tetragonal strontium palladium tin phosphide SrPd2SnP (No. 107) (on the lattice of SrPd2GeP) was studied in MS0, where its density of states within about 0.2 eV of the Fermi level equals 0.376 states/eV per atom.
Within r²SCAN, RhCu3 (I4/mmm) (+1.2% shear strain between [100] and [001]) is found to have a density of states within about 0.2 eV of the Fermi level of 0.590 states/eV per atom, a mean Fermi velocity of 2.271 10⁵ m/s, an energy relative to the unstrained cell of 0.543 meV/atom and a shear stress of 1.168 GPa.
hexagonal Lu2AsTe (No. 194) (on the lattice of Sc2AsTe) was studied in rev-vdW-DF2, where its density of states within about 0.2 eV of the Fermi level equals 0.386 states/eV per atom.
Pt4Ag3Sn (I4/mmm) was studied in LDA, where its density of states within about 0.2 eV of the Fermi level equals 0.354 states/eV per atom.
Within GFN1-xTB (tight binding), NbWMoSe6 (Cm) is found to have a density of states within about 0.2 eV of the Fermi level of 0.799 states/eV per atom.
Within GGA-PBEsol, orthorhombic intermetallic SrNi2Ga2 (No. 70) is found to have a density of states within about 0.2 eV of the Fermi level of 0.588 states/eV per atom and an energy relative to the I4/mmm structure of -16.42 meV/atom.
RbMgInTe2 (Cmme) (on the lattice of RbMgAuTe2) was studied in HSE06, where its density of states within about 0.2 eV of the Fermi level equals 0.265 states/eV per atom.
monoclinic Sb2Se5 (No. 12) (on the lattice of As2Se5) was studied in LDA, where its density of states within about 0.2 eV of the Fermi level equals 0.163 states/eV per atom.
Within GGA-PBEsol, Nb2VNi (Ama2) (-1.6% uniaxial strain along [010]) is found to have a density of states within about 0.2 eV of the Fermi level of 1.330 states/eV per atom, an energy relative to the unstrained cell of 2.408 meV/atom and a uniaxial stress, positive in tension of -3.361 GPa.
Within rVV10, HfPt2Se5Te (P3m1) (+1.5% biaxial strain in the (0001) plane, other dimensions held) is found to have a density of states within about 0.2 eV of the Fermi level of 0.183 states/eV per atom, an energy relative to the unstrained cell of 5.425 meV/atom and a mean in-plane stress, positive in tension of 2.299 GPa.
Within GGA-PBEsol, hexagonal yttrium cobalt bismuth antimonide Y6CoBiSb (No. 174) (+3% biaxial strain in the (10-10) plane, other dimensions held) (remark: doubtful: the average over energy may be far from the value at the Fermi level itself, and can even change the other way) is found to have a density of states within about 0.2 eV of the Fermi level of 1.321 states/eV per atom.
monoclinic intermetallic Zr4Au (No. 12) was studied in GGA-PBEsol, where its density of states within about 0.2 eV of the Fermi level equals 1.078 states/eV per atom.
Within SOGGA, ZrTaS2Te2 (P3m1) (-2.4% uniaxial strain along [1-100]) is found to have a density of states within about 0.2 eV of the Fermi level of 0.578 states/eV per atom.
Within r2SCAN+D3(BJ), Hf2TaS5Te (Cm) is found to have a density of states within about 0.2 eV of the Fermi level of 0.315 states/eV per atom.
Hg5Al2 (I4/mmm) (at 2.5 GPa) was studied in PBEsol+SOC, where its density of states within about 0.2 eV of the Fermi level equals 0.379 states/eV per atom.
Within LAK, tetragonal intermetallic Ni5Ag4 (No. 139) (on the lattice of Pd5Ag4) is found to have a density of states within about 0.2 eV of the Fermi level of 0.676 states/eV per atom, a spin polarisation near the Fermi level of -56.53 % and a largest spin moment on one atom of 0.842 μB.